Relaxed structures from a DFT study of these cases:
- an N vacancy with added H near the interface of Si2N2O on Si(001)
- an N vacancy near the interface of Si2N2O on Si(001)

They can include metastable forms and reference structures, such as a clean host or a free molecule. Learned potentials proposed many of the starting structures, and made any amorphous part.

A periodic cell (H9N49O25Si161), relaxed in r2SCAN:
244
Lattice="11.5491 0 0 0 11.5491 0 -0.0578 0.2343 28.0609" pbc="T T T"
O 7.358 7.497 0.093
N 11.323 0.235 0.169
N 3.5 3.342 0.373
Si 9.492 3.911 0.722
Si 6.539 11.491 0.674
Si 1.379 0.341 0.891
Si 5.103 3.705 0.928
Si 5.893 7.639 0.855
Si 1.368 7.777 0.906
Si 9.698 0.094 0.982
Si 10.48 7.8 0.989
Si 2.072 4.026 1.155
Si 1.894 9.81 2.042
Si 5.813 1.808 2.108
Si 9.623 5.864 2.083
Si 5.96 9.643 2.096
Si 5.587 5.714 2.182
Si 9.753 9.665 2.246
Si 9.521 2.054 2.251
Si 1.668 2.083 2.418
Si 1.922 5.986 2.368
Si 7.642 5.798 3.447
Si 3.894 9.74 3.377
Si 3.805 1.899 3.486
Si 7.622 1.971 3.595
Si 11.472 5.761 3.6
Si 7.783 9.598 3.567
Si 0.086 9.731 3.616
Si 11.353 2.023 3.745
Si 3.827 5.914 3.69
Si 3.829 3.862 4.869
Si 7.665 3.917 4.899
Si 7.676 7.683 4.915
Si 11.526 7.745 4.92
Si 3.862 7.876 4.919
Si 3.821 11.571 4.883
Si 7.692 11.556 4.91
Si 11.502 0.053 5.014
Si 11.469 3.928 5.051
Si 1.922 3.865 6.271
Si 5.737 3.906 6.254
Si 9.533 3.906 6.342
Si 9.596 7.716 6.303
Si 1.918 7.754 6.274
Si 5.762 7.769 6.304
Si 1.918 11.587 6.294
Si 5.748 11.572 6.253
Si 9.569 11.56 6.336
Si 1.912 1.96 7.649
Si 5.748 1.967 7.604
Si 1.93 5.793 7.616
Si 5.727 5.806 7.646
Si 9.569 1.957 7.666
Si 9.574 5.805 7.7
Si 9.565 9.639 7.69
Si 1.889 9.664 7.658
Si 5.751 9.687 7.666
Si 7.64 1.946 9.008
Si 3.836 1.973 8.991
Si 11.52 1.952 8.994
Si 0.001 5.755 8.989
Si 3.812 5.772 9.021
Si 7.638 5.786 9.044
Si 11.52 9.646 9.023
Si 3.818 9.669 9.024
Si 7.644 9.67 9.059
Si -0.007 7.676 10.328
Si 3.813 7.708 10.341
Si -0.017 3.844 10.399
Si 3.804 3.848 10.416
Si 7.639 3.83 10.408
Si 7.629 7.719 10.376
Si 3.823 11.626 10.369
Si 7.644 11.61 10.413
Si 11.519 11.594 10.367
Si 9.605 7.678 11.648
Si 1.9 0.105 11.728
Si 9.589 3.804 11.749
Si 1.905 7.7 11.703
Si 5.701 7.673 11.729
Si 9.6 11.589 11.729
Si 1.883 3.825 11.818
Si 5.715 3.806 11.795
Si 5.71 11.615 11.781
Si 9.53 5.771 13.02
Si 5.67 9.625 13.016
Si 9.626 9.603 12.973
Si 1.896 9.684 12.962
Si 5.729 5.74 13.111
Si 1.909 5.799 13.11
Si 9.641 1.9 13.187
Si 1.877 1.924 13.278
Si 5.696 1.936 13.271
Si 7.657 9.506 14.214
Si 11.444 5.848 14.33
Si 0.012 9.751 14.314
Si 3.738 9.635 14.376
Si 7.715 1.892 14.534
Si 3.841 5.701 14.508
Si 7.657 5.723 14.463
Si 3.768 1.878 14.741
Si 11.502 1.919 14.707
Si 11.446 7.843 15.579
Si 7.655 11.331 15.606
Si 3.767 7.709 15.708
Si 7.568 7.702 15.722
Si 11.514 4.067 15.824
Si 7.806 3.848 15.907
Si 3.743 11.34 16
Si 11.471 11.384 16.028
Si 3.788 3.894 16.094
Si 1.766 7.449 16.906
Si 9.525 8.164 16.887
Si 5.844 10.671 16.916
Si 5.631 8.158 17.06
Si 5.886 3.653 17.235
Si 9.368 11.086 17.176
Si 9.727 4.375 17.32
Si 1.756 4.459 17.31
Si 1.809 11.115 17.523
H 1.665 8.575 17.854
O 9.314 0.973 18.02
N 1.648 6.071 17.985
N 9.096 9.544 18.03
N 6.093 2.197 18.285
H 10.067 3.307 18.28
O 5.33 7.281 18.446
Si 9.774 6.554 18.461
O 1.403 3.493 18.571
N 6.312 4.7 18.615
Si 6.183 0.504 18.735
N 1.996 0.836 18.661
N 8.278 7.128 19.125
Si 5.528 5.992 19.428
Si 8.887 1.475 19.494
Si 1.758 2.275 19.543
Si 6.663 3.282 19.511
Si 8.312 8.834 19.474
Si 1.688 9.617 19.547
Si 1.151 6.57 19.614
N 11.054 7.06 19.589
N 4.877 11.253 19.62
Si 3.355 0.429 19.764
N 7.528 0.498 19.883
O 6.84 9.408 19.927
O 0.091 9.673 19.901
N 8.264 3.035 19.968
N 4.131 5.172 20.008
H 7.962 6.66 19.969
N 3.414 2.12 20.077
N 2.147 8.004 20.203
O 10.17 1.229 20.456
N 2.522 10.711 20.62
Si 4.163 3.482 20.73
Si 10.892 8.428 20.661
N 1.36 5.385 20.792
O 6.286 6.499 20.836
Si 5.54 10.044 20.751
O 5.759 3.186 20.874
N 9.272 8.819 20.918
N 0.836 2.555 21.031
Si 3.018 5.539 21.237
N 4.746 8.634 21.419
Si 7.512 0.367 21.598
Si 10.858 2.129 21.629
Si 8.437 3.298 21.687
Si 3.077 8.202 21.739
O 10.044 3.549 21.809
Si 1.362 3.99 21.827
N 3.08 3.969 21.916
N 6.044 11.169 21.997
H 7.692 4.471 22.119
Si 5.917 7.487 22.102
O 0.008 8.23 22.141
Si 2.419 10.832 22.287
N 8.742 11.011 22.329
N 8.05 1.801 22.495
N 3.067 6.666 22.489
Si 8.716 9.324 22.456
N 7.191 8.51 22.723
O 3.619 0.21 22.76
O 1.072 11.477 22.852
N 2.583 9.298 22.953
Si 5.146 0.356 23.228
N 10.755 1.473 23.244
Si 9.149 0.746 23.414
N 5.179 2.072 23.386
H 6.061 2.565 23.433
N 0.829 4.332 23.469
N 5.383 6.424 23.46
H 6.816 8.86 23.607
Si 11.118 8.098 23.707
Si 0.821 1.132 23.907
O 7.94 6.082 23.854
N 10.533 6.528 23.923
N 9.758 9.154 23.891
N 2.209 2.173 23.97
Si 3.77 6.027 23.973
Si 3.886 2.647 24.309
N 3.514 4.362 24.458
Si 11.321 5.146 24.452
Si 6.522 5.989 24.608
Si 2.206 9.38 24.614
Si 1.91 3.723 24.685
Si 9.206 5.969 24.807
N 0.889 8.239 24.818
N 5.423 11.381 24.822
H 1.786 10.713 24.933
N 8.526 11.583 24.9
N 9.876 4.383 25.019
H 5.217 10.436 25.119
O 6.552 4.489 25.227
Si 9.222 10.052 25.263
N 3.2 6.82 25.401
O 0.583 0.751 25.469
O 3.471 9.326 25.711
O 6.433 7.134 25.771
N 0.647 5.586 25.912
Si 1.507 7.024 25.876
N 4.129 2.101 25.976
Si 5.415 0.992 26.079
N 6.862 1.969 26.147
O 8.093 9.205 26.091
O 8.914 6.701 26.23
N 9.791 1.756 26.324
N 1.639 3.286 26.345
O 10.428 10.509 26.266
Si 8.256 0.992 26.366
Si 9.76 3.454 26.444
Si 10.98 0.498 26.542
Si 6.874 3.638 26.599
Si 7.703 7.725 26.595
Si 3.554 7.981 26.638
Si 2.939 2.456 27.15
Si 0.791 4.452 27.275
N 8.367 3.9 27.365
N 1.992 7.721 27.385
O 5.438 11.67 27.465
O 5.776 4.24 27.581
H 10.023 8.174 27.637
N 10.786 3.988 27.702
O 4.717 8.046 27.723
O 2.397 1.034 27.785
N 8.139 0.289 28

A periodic cell (H9N49O25Si161), relaxed in r2SCAN:
244
Lattice="11.5491 0 0 0 11.5491 0 -0.0578 0.2343 28.0609" pbc="T T T"
O 7.359 7.464 0.114
N 11.344 0.216 0.152
N 3.514 3.347 0.35
Si 9.503 3.89 0.713
Si 6.539 11.479 0.659
Si 5.878 7.657 0.835
Si 1.392 0.343 0.89
Si 5.114 3.706 0.915
Si 1.393 7.796 0.874
Si 9.718 0.096 0.979
Si 10.496 7.816 0.981
Si 2.087 4.032 1.135
Si 1.907 9.826 2.042
Si 5.817 1.818 2.102
Si 9.63 5.875 2.061
Si 5.964 9.657 2.097
Si 5.574 5.735 2.164
Si 9.534 2.061 2.256
Si 1.927 6.003 2.345
Si 9.77 9.68 2.253
Si 1.675 2.102 2.413
Si 7.644 5.843 3.429
Si 3.903 9.784 3.382
Si 3.811 1.941 3.49
Si 7.626 2.007 3.593
Si 11.477 5.803 3.591
Si 7.792 9.641 3.569
Si 0.099 9.773 3.623
Si 3.825 5.953 3.682
Si 11.365 2.07 3.752
Si 3.831 0.074 4.893
Si 7.699 0.057 4.92
Si 3.834 3.913 4.875
Si 7.669 3.97 4.894
Si 7.684 7.728 4.912
Si 11.534 7.791 4.923
Si 3.866 7.922 4.912
Si 11.512 0.104 5.024
Si 11.475 3.983 5.058
Si 1.928 0.108 6.306
Si 5.758 0.099 6.269
Si 1.929 3.936 6.283
Si 5.745 3.981 6.262
Si 1.926 7.821 6.276
Si 5.766 7.842 6.298
Si 9.602 7.785 6.308
Si 9.576 0.085 6.352
Si 9.535 3.982 6.353
Si 5.76 2.053 7.626
Si 1.94 5.873 7.627
Si 5.73 5.896 7.65
Si 1.922 2.037 7.664
Si 9.572 2.04 7.689
Si 9.58 5.889 7.72
Si 1.899 9.735 7.665
Si 9.572 9.713 7.703
Si 5.756 9.76 7.674
Si -0.019 2.05 9.013
Si 3.845 2.072 9.014
Si 7.646 2.059 9.049
Si 0.017 5.859 9.006
Si 3.821 5.878 9.036
Si -0.017 9.734 9.035
Si 3.825 9.76 9.036
Si 7.632 5.913 9.059
Si 7.646 9.766 9.073
Si -0.014 0.138 10.378
Si 3.832 0.173 10.385
Si 7.641 0.155 10.436
Si 0 3.954 10.415
Si 3.811 3.963 10.434
Si 7.63 3.98 10.431
Si 0.015 7.781 10.359
Si 3.82 7.814 10.368
Si 7.628 7.841 10.422
Si 1.913 0.219 11.749
Si 9.611 0.151 11.732
Si 9.595 3.994 11.744
Si 9.625 7.811 11.677
Si 5.705 0.166 11.816
Si 5.706 3.949 11.834
Si 1.9 3.965 11.847
Si 1.925 7.833 11.752
Si 5.689 7.809 11.782
Si 9.661 9.732 13.014
Si 1.931 9.825 13.027
Si 9.604 2.071 13.106
Si 9.586 5.937 13.088
Si 5.64 9.753 13.106
Si 1.922 5.938 13.163
Si 5.711 5.885 13.173
Si 1.895 2.054 13.284
Si 5.685 2.055 13.281
Si 7.674 9.575 14.228
Si 11.5 6.109 14.442
Si 0.052 9.943 14.379
Si 7.721 1.98 14.506
Si 7.674 5.817 14.475
Si 3.712 9.821 14.54
Si 11.442 2.195 14.58
Si 3.822 5.882 14.603
Si 3.78 2.021 14.786
Si 7.676 11.415 15.585
Si 7.62 7.772 15.749
Si -0.021 4.252 15.833
Si 0.035 8.111 15.765
Si 11.35 0.217 15.883
Si 7.814 3.914 15.885
Si 3.72 7.886 15.858
Si 3.801 4.027 16.133
Si 3.901 11.568 16.192
Si 9.581 8.257 16.923
Si 5.952 10.66 16.924
Si 5.675 8.154 17.093
Si 5.916 3.633 17.223
Si 9.353 11.181 17.159
Si 9.711 4.427 17.301
Si 1.77 4.619 17.339
Si 1.826 7.864 17.306
N 2.901 11.621 17.652
Si 1.174 0.411 17.765
O 9.295 1.047 18.036
N 1.649 6.227 18.048
N 9.123 9.632 18.047
N 6.146 2.132 18.226
H 10.031 3.365 18.279
Si 9.764 6.56 18.443
O 5.339 7.212 18.439
H 0.567 10.78 18.421
O 1.406 3.602 18.572
N 6.317 4.635 18.635
Si 6.257 0.44 18.741
N 8.26 7.166 19.051
Si 3.431 0.203 19.335
Si 1.466 2.211 19.415
Si 5.478 5.902 19.416
Si 1.654 9.251 19.444
Si 8.861 1.464 19.531
Si 6.614 3.196 19.508
Si 8.338 8.852 19.468
N 4.976 11.182 19.635
N 3.174 1.907 19.726
Si 1.107 6.45 19.704
N 10.995 6.898 19.672
N 7.559 0.435 19.91
N 4.066 5.044 19.924
H 7.869 6.682 19.855
O 6.858 9.346 19.945
O 0.104 9.458 19.945
N 8.202 2.995 20.035
N 2.439 10.624 20.246
N 2.146 7.8 20.303
O 10.126 1.175 20.489
Si 3.986 3.248 20.494
O 5.568 2.931 20.739
Si 10.851 8.276 20.712
O 6.243 6.389 20.829
Si 5.567 9.972 20.767
N 1.338 5.278 20.858
N 9.257 8.747 20.934
N 0.727 2.503 20.998
Si 3.027 5.376 21.231
N 4.756 8.545 21.415
Si 7.528 0.277 21.623
Si 10.791 2.073 21.671
Si 3.099 8.054 21.741
Si 8.367 3.223 21.752
N 3.048 3.745 21.803
Si 1.332 3.868 21.823
O 9.969 3.486 21.891
Si 2.392 10.777 21.982
N 6.084 11.053 22.028
Si 5.926 7.396 22.099
H 7.545 4.343 22.194
O -0.013 8.103 22.169
N 8.764 10.927 22.349
O 3.634 11.678 22.433
N 8.033 1.707 22.537
N 3.112 6.515 22.492
Si 8.716 9.242 22.478
O 1.098 11.462 22.649
N 7.2 8.412 22.733
N 2.538 9.275 22.782
Si 5.08 0.272 23.147
N 10.754 1.372 23.259
Si 9.146 0.656 23.443
N 5.167 1.975 23.352
H 6.067 2.434 23.383
N 0.824 4.218 23.477
N 5.41 6.351 23.477
H 6.82 8.739 23.623
Si 11.121 8.022 23.731
Si 0.847 1 23.845
O 7.973 6.015 23.886
N 9.761 9.076 23.916
N 2.234 2.044 23.957
Si 3.802 5.927 23.988
N 10.55 6.457 23.959
Si 3.907 2.567 24.283
N 3.506 4.261 24.395
Si 11.346 5.075 24.467
Si 2.226 9.351 24.466
Si 6.547 5.914 24.621
Si 1.916 3.594 24.657
Si 9.232 5.897 24.848
N 0.947 8.191 24.764
H 1.848 10.696 24.779
N 5.276 11.327 24.77
N 8.511 11.496 24.92
N 9.903 4.312 25.037
H 5.111 10.378 25.08
O 6.557 4.405 25.212
Si 9.22 9.973 25.286
O 0.588 0.618 25.414
N 3.235 6.721 25.419
O 3.495 9.242 25.551
O 6.45 7.039 25.802
N 0.652 5.567 25.925
Si 1.54 6.987 25.863
Si 5.406 0.931 26.037
N 4.15 2.077 25.97
N 6.868 1.898 26.119
O 8.087 9.129 26.101
N 9.809 1.683 26.298
N 1.639 3.235 26.328
O 8.934 6.631 26.271
O 10.424 10.437 26.289
Si 8.265 0.933 26.367
Si 11 0.426 26.522
Si 9.782 3.376 26.451
Si 6.885 3.565 26.588
Si 7.713 7.651 26.62
Si 3.581 7.965 26.579
Si 2.962 2.44 27.141
Si 0.801 4.416 27.26
N 2.022 7.744 27.349
N 8.381 3.819 27.36
O 5.465 11.61 27.427
O 5.808 4.204 27.573
H 10.015 8.202 27.638
N 10.803 3.93 27.705
O 4.744 8.108 27.664
O 2.425 1.023 27.791
N 8.15 0.272 28.011

A periodic cell (H9N49O25Si161), relaxed in r2SCAN:
244
Lattice="11.5491 0 0 0 11.5491 0 -0.0578 0.2343 28.0609" pbc="T T T"
O 7.367 7.475 0.108
N 11.328 0.22 0.154
N 3.502 3.331 0.359
Si 9.483 3.894 0.713
Si 6.538 11.468 0.656
Si 1.378 0.329 0.893
Si 5.106 3.696 0.911
Si 5.897 7.636 0.861
Si 1.365 7.777 0.906
Si 9.704 0.094 0.976
Si 10.476 7.812 0.993
Si 2.076 4.021 1.142
Si 1.894 9.815 2.046
Si 5.81 1.805 2.093
Si 9.618 5.868 2.067
Si 5.963 9.648 2.099
Si 9.522 2.058 2.25
Si 5.584 5.713 2.174
Si 9.758 9.68 2.254
Si 1.665 2.088 2.412
Si 1.92 5.986 2.36
Si 7.642 5.826 3.439
Si 3.897 9.774 3.378
Si 3.804 1.927 3.481
Si 7.617 1.996 3.586
Si 11.468 5.787 3.593
Si 7.785 9.635 3.572
Si 0.089 9.765 3.621
Si 11.354 2.057 3.744
Si 3.826 5.94 3.683
Si 7.693 0.049 4.917
Si 3.827 0.063 4.889
Si 3.83 3.896 4.867
Si 7.665 3.951 4.891
Si 7.679 7.719 4.908
Si 11.529 7.781 4.912
Si 3.863 7.912 4.907
Si 11.505 0.095 5.019
Si 11.469 3.965 5.051
Si 1.922 0.098 6.3
Si 5.753 0.087 6.265
Si 9.571 0.074 6.345
Si 1.923 3.919 6.271
Si 5.739 3.961 6.251
Si 9.532 3.961 6.34
Si 1.92 7.81 6.265
Si 5.763 7.83 6.292
Si 9.6 7.776 6.292
Si 5.759 2.04 7.621
Si 1.934 5.858 7.609
Si 5.727 5.877 7.632
Si 1.917 2.026 7.658
Si 9.571 2.026 7.679
Si 9.581 5.875 7.687
Si 1.893 9.722 7.655
Si 5.756 9.747 7.666
Si 9.57 9.699 7.688
Si 7.65 2.047 9.039
Si 11.524 2.039 9.006
Si 3.841 2.06 9.003
Si 0.006 5.843 8.981
Si 3.816 5.86 9.012
Si 7.642 5.891 9.02
Si 3.822 9.745 9.022
Si 11.525 9.72 9.023
Si 7.65 9.749 9.059
Si -0.001 7.759 10.336
Si 3.816 7.791 10.343
Si 7.652 0.14 10.419
Si 11.525 0.125 10.366
Si 3.831 0.157 10.368
Si -0.011 3.95 10.399
Si 3.81 3.955 10.417
Si 7.653 3.977 10.408
Si 7.635 7.805 10.382
Si 9.61 0.131 11.734
Si 1.907 0.205 11.725
Si 1.912 7.804 11.714
Si 5.703 7.772 11.732
Si 9.611 7.774 11.658
Si 5.715 0.154 11.783
Si 1.888 3.965 11.819
Si 5.729 3.963 11.787
Si 9.601 3.977 11.756
Si 5.668 9.711 13.03
Si 9.636 9.69 12.989
Si 1.901 9.792 12.972
Si 9.62 2.049 13.122
Si 9.585 5.924 13.103
Si 1.883 2.056 13.24
Si 5.736 2.077 13.207
Si 1.913 5.929 13.151
Si 5.717 5.877 13.157
Si 7.66 9.568 14.223
Si 0.022 9.876 14.332
Si 3.736 9.752 14.401
Si 7.724 1.98 14.507
Si 7.663 5.817 14.487
Si 11.507 6.088 14.458
Si 3.826 2.089 14.635
Si 11.462 2.14 14.603
Si 3.82 5.887 14.583
Si 7.645 11.41 15.585
Si -0.026 4.218 15.836
Si 7.6 7.781 15.762
Si 3.706 7.887 15.847
Si 0.046 8.091 15.798
Si 7.794 3.912 15.901
Si 3.843 11.602 15.853
Si 11.371 11.658 15.864
Si 3.799 4.025 16.097
Si 9.57 8.252 16.927
Si 5.837 10.736 16.895
Si 5.644 8.194 17.098
Si 1.808 11.541 17.08
Si 5.883 3.676 17.243
Si 9.349 11.165 17.158
Si 9.707 4.427 17.305
Si 1.767 4.548 17.337
Si 1.843 7.774 17.367
H 1.822 10.095 17.446
O 9.264 1.043 18.003
N 9.095 9.631 18.041
N 1.651 6.136 18.089
N 6.08 2.204 18.28
H 10.052 3.363 18.271
O 1.443 3.471 18.535
Si 9.751 6.566 18.461
O 5.303 7.264 18.462
N 1.894 0.738 18.625
N 6.303 4.698 18.637
Si 6.147 0.505 18.739
N 8.249 7.178 19.071
Si 5.479 5.962 19.447
Si 8.843 1.466 19.498
Si 1.734 2.214 19.492
Si 6.649 3.272 19.52
Si 8.308 8.871 19.46
Si 1.727 9.153 19.5
N 4.848 11.19 19.595
Si 3.285 0.292 19.674
Si 1.076 6.393 19.737
N 10.986 6.904 19.694
O 0.142 9.466 19.803
N 7.493 0.479 19.882
H 7.872 6.702 19.886
O 6.819 9.378 19.924
N 3.383 2.006 20.013
N 8.248 3.023 19.986
N 4.099 5.1 20.035
O 10.125 1.155 20.44
N 2.127 7.723 20.398
N 2.506 10.453 20.44
Si 4.133 3.367 20.705
Si 10.867 8.343 20.669
Si 5.504 9.978 20.739
O 6.283 6.437 20.842
O 5.733 3.108 20.867
N 1.319 5.209 20.872
N 9.269 8.811 20.905
N 0.825 2.427 21.006
Si 2.986 5.426 21.286
N 4.735 8.54 21.436
Si 7.487 0.313 21.596
Si 10.841 2.03 21.608
Si 8.435 3.249 21.707
O 10.049 3.46 21.814
Si 3.089 8.049 21.829
Si 1.366 3.817 21.868
N 3.083 3.829 21.926
N 6.028 11.092 21.98
Si 5.925 7.416 22.117
Si 2.384 10.69 22.131
H 7.703 4.42 22.163
O -0.015 8.212 22.152
N 8.712 10.956 22.331
N 8.033 1.746 22.499
Si 8.71 9.273 22.458
O 3.588 11.67 22.52
N 3.054 6.522 22.575
N 7.196 8.444 22.726
O 1.075 11.384 22.747
N 2.585 9.226 22.941
Si 5.065 0.276 23.16
N 10.753 1.364 23.218
Si 9.131 0.684 23.412
N 5.139 1.983 23.352
H 6.039 2.445 23.378
N 0.81 4.194 23.495
N 5.391 6.357 23.485
H 6.824 8.794 23.611
Si 11.12 8.057 23.72
Si 0.826 1.007 23.857
O 7.961 6.052 23.875
N 10.559 6.476 23.924
N 9.75 9.103 23.9
N 2.214 2.054 23.966
Si 3.787 5.926 24.033
Si 3.884 2.569 24.305
N 3.495 4.265 24.476
Si 11.335 5.083 24.451
Si 6.542 5.929 24.621
Si 2.212 9.348 24.599
Si 1.895 3.6 24.698
Si 9.23 5.934 24.822
N 0.902 8.203 24.823
N 5.303 11.321 24.771
H 1.831 10.698 24.886
N 8.506 11.528 24.9
N 9.881 4.341 25.023
H 5.146 10.37 25.081
O 6.561 4.418 25.204
Si 9.204 10.001 25.27
O 0.565 0.648 25.425
N 3.219 6.743 25.447
O 3.471 9.266 25.692
O 6.445 7.048 25.808
N 0.656 5.541 25.91
Si 1.517 6.98 25.886
Si 5.401 0.924 26.045
N 4.13 2.05 25.979
N 6.85 1.908 26.123
O 8.068 9.155 26.085
O 8.943 6.673 26.245
N 9.792 1.711 26.299
O 10.401 10.46 26.284
Si 8.254 0.95 26.357
N 1.616 3.206 26.358
Si 9.759 3.406 26.442
Si 10.977 0.447 26.527
Si 6.868 3.577 26.584
Si 7.71 7.674 26.61
Si 3.558 7.94 26.648
Si 2.948 2.418 27.157
Si 0.787 4.407 27.269
N 8.36 3.842 27.357
N 1.991 7.701 27.39
O 5.462 11.595 27.427
O 5.778 4.208 27.559
H 10.014 8.202 27.644
N 10.779 3.954 27.699
O 4.726 8.049 27.725
O 2.421 0.996 27.802
N 8.143 0.274 27.999

A periodic cell (H9N49O25Si161, charge +2), relaxed in r2SCAN:
244
Lattice="11.5491 0 0 0 11.5491 0 -0.0578 0.2343 28.0609" pbc="T T T"
O 7.37 7.489 0.113
N 11.32 0.231 0.18
N 3.499 3.337 0.367
Si 9.486 3.91 0.719
Si 6.532 11.479 0.674
Si 1.38 0.334 0.897
Si 5.102 3.703 0.921
Si 5.904 7.629 0.877
Si 1.371 7.77 0.913
Si 9.695 0.095 0.995
Si 10.483 7.807 0.986
Si 2.074 4.024 1.152
Si 1.9 9.81 2.039
Si 5.812 1.808 2.099
Si 9.624 5.87 2.073
Si 5.963 9.643 2.102
Si 5.593 5.706 2.188
Si 9.521 2.062 2.251
Si 9.757 9.668 2.251
Si 1.67 2.085 2.415
Si 1.926 5.984 2.369
Si 7.65 5.809 3.443
Si 3.899 9.756 3.375
Si 3.808 1.914 3.479
Si 7.62 1.985 3.587
Si 11.473 5.773 3.591
Si 7.788 9.613 3.568
Si 0.094 9.746 3.612
Si 11.356 2.039 3.739
Si 3.831 5.926 3.688
Si 3.83 0.043 4.878
Si 3.835 3.877 4.862
Si 7.672 3.933 4.889
Si 7.683 7.698 4.906
Si 11.534 7.762 4.907
Si 3.867 7.895 4.907
Si 7.699 11.577 4.904
Si 11.51 0.072 5.006
Si 11.477 3.944 5.04
Si 5.759 0.055 6.247
Si 5.745 3.934 6.24
Si 1.926 0.067 6.285
Si 1.928 3.89 6.259
Si 9.543 3.929 6.326
Si 9.607 7.744 6.285
Si 1.924 7.781 6.259
Si 5.769 7.798 6.289
Si 9.578 11.59 6.328
Si 1.922 1.992 7.638
Si 5.764 2.005 7.596
Si 1.938 5.823 7.597
Si 5.735 5.839 7.624
Si 1.899 9.693 7.642
Si 9.581 1.991 7.656
Si 9.592 5.834 7.673
Si 5.763 9.717 7.651
Si 9.578 9.668 7.672
Si -0.019 1.995 8.982
Si 3.849 2.018 8.975
Si 7.658 2 9.003
Si 0.013 5.795 8.969
Si 3.82 5.814 8.996
Si 7.656 5.829 9.004
Si -0.019 9.682 9.006
Si 3.83 9.706 9.003
Si 7.659 9.709 9.039
Si -0.021 0.085 10.344
Si 3.84 0.119 10.343
Si 0.004 7.716 10.311
Si 3.826 7.747 10.316
Si 7.654 7.751 10.341
Si 7.665 0.104 10.387
Si -0.005 3.893 10.382
Si 3.816 3.9 10.393
Si 7.663 3.905 10.391
Si 9.617 7.72 11.631
Si 5.732 0.115 11.745
Si 1.914 0.161 11.693
Si 9.61 3.888 11.742
Si 1.918 7.749 11.679
Si 5.728 7.697 11.68
Si 9.615 11.64 11.711
Si 1.898 3.892 11.795
Si 5.731 3.89 11.764
Si 5.729 9.65 12.939
Si 9.628 9.646 12.948
Si 1.909 9.743 12.925
Si 9.559 5.847 13.046
Si 9.641 1.971 13.146
Si 5.745 5.809 13.116
Si 1.924 5.863 13.101
Si 1.887 1.983 13.235
Si 5.749 2.012 13.204
Si 7.667 9.534 14.207
Si 3.796 9.653 14.272
Si 0.022 9.81 14.273
Si 11.494 5.945 14.366
Si 7.732 1.953 14.516
Si 3.834 5.777 14.517
Si 7.673 5.757 14.47
Si 3.816 2.033 14.642
Si 11.5 2.057 14.644
Si 11.445 7.972 15.634
Si 7.638 11.38 15.572
Si 7.582 7.733 15.721
Si 3.804 7.815 15.731
Si 4.116 11.462 15.702
Si -0.032 4.155 15.845
Si 7.815 3.882 15.916
Si 11.316 11.525 15.873
Si 3.814 3.971 16.095
H 2.788 11.162 16.607
Si 1.788 7.507 16.892
Si 9.517 8.202 16.916
Si 5.909 10.654 16.969
Si 5.669 8.151 17.097
Si 5.894 3.658 17.238
Si 9.308 11.141 17.163
Si 9.723 4.415 17.344
Si 1.781 4.501 17.306
Si 1.408 11.185 17.476
O 9.273 1.004 18.026
N 1.675 6.164 17.99
N 9.129 9.603 18.035
O 1.536 9.651 18.168
N 6.061 2.188 18.274
H 10.076 3.344 18.299
O 5.318 7.252 18.446
O 1.43 3.476 18.526
Si 9.775 6.588 18.489
N 6.311 4.688 18.622
N 1.805 0.715 18.687
Si 6.115 0.51 18.779
N 8.292 7.191 19.145
Si 5.496 5.954 19.438
Si 8.836 1.47 19.514
Si 1.68 2.239 19.518
Si 6.636 3.263 19.516
Si 8.35 8.891 19.494
N 11.077 7.104 19.587
N 4.795 11.189 19.627
Si 1.14 6.531 19.667
Si 3.244 0.32 19.769
N 7.472 0.498 19.898
Si 1.408 9.423 19.855
O 6.853 9.41 19.937
N 3.341 2.034 19.982
N 8.235 3.029 19.98
N 4.096 5.114 19.987
H 7.905 6.712 19.955
N 2.157 7.901 20.272
O 10.125 1.186 20.458
N 2.36 10.635 20.629
Si 4.106 3.394 20.68
Si 10.991 8.487 20.686
O 5.698 3.106 20.845
N 1.332 5.315 20.789
O 6.274 6.449 20.828
Si 5.533 10.005 20.769
N 9.37 8.938 20.886
N 0.783 2.508 21.002
Si 3.001 5.466 21.246
N 4.76 8.581 21.423
Si 7.482 0.355 21.623
Si 10.814 2.089 21.637
Si 8.406 3.288 21.707
O 10.018 3.519 21.806
Si 1.33 3.921 21.834
Si 3.112 8.13 21.794
N 3.047 3.876 21.881
N 6.022 11.136 21.997
H 7.654 4.461 22.125
Si 5.943 7.44 22.108
O 0.018 8.218 22.192
Si 2.388 10.779 22.317
N 8.715 11.01 22.347
N 8.022 1.792 22.509
N 3.072 6.585 22.503
Si 8.752 9.328 22.456
O 3.6 0.207 22.622
N 7.249 8.452 22.681
O 1.045 11.412 22.894
N 2.625 9.255 22.984
Si 5.101 0.335 23.21
N 10.737 1.441 23.247
Si 9.121 0.736 23.442
N 5.145 2.046 23.368
H 6.036 2.517 23.464
N 0.807 4.287 23.459
N 5.396 6.402 23.469
H 6.958 8.684 23.634
Si 11.12 8.093 23.759
Si 0.801 1.096 23.927
O 7.946 6.068 23.873
N 10.537 6.521 23.944
N 9.763 9.158 23.902
N 2.189 2.135 23.966
Si 3.784 5.985 23.998
Si 3.868 2.615 24.316
N 3.495 4.325 24.439
Si 11.318 5.126 24.449
Si 6.529 5.958 24.626
Si 1.889 3.692 24.691
Si 2.234 9.359 24.656
Si 9.211 5.955 24.83
N 5.351 11.363 24.801
N 0.9 8.237 24.854
H 1.857 10.715 24.933
N 8.498 11.567 24.915
N 9.875 4.365 25.018
H 5.241 10.402 25.096
O 6.544 4.45 25.215
Si 9.203 10.041 25.282
N 3.215 6.795 25.408
O 0.572 0.71 25.481
O 3.488 9.295 25.748
O 6.435 7.095 25.793
N 0.671 5.551 25.891
Si 1.521 6.996 25.889
N 4.121 2.082 25.977
Si 5.4 0.965 26.076
N 6.847 1.946 26.146
O 8.071 9.177 26.08
N 9.785 1.739 26.318
N 1.629 3.252 26.347
O 8.921 6.685 26.251
O 10.403 10.495 26.287
Si 8.246 0.982 26.384
Si 9.756 3.436 26.445
Si 10.969 0.48 26.56
Si 6.865 3.615 26.599
Si 7.702 7.701 26.615
Si 3.568 7.943 26.664
Si 2.937 2.439 27.157
Si 0.79 4.429 27.275
N 8.36 3.88 27.361
N 2.005 7.679 27.4
O 5.445 11.634 27.453
O 5.771 4.24 27.571
H 10.026 8.192 27.634
N 10.78 3.983 27.697
O 4.731 8.014 27.742
O 2.402 1.016 27.792
N 8.136 0.285 28.012
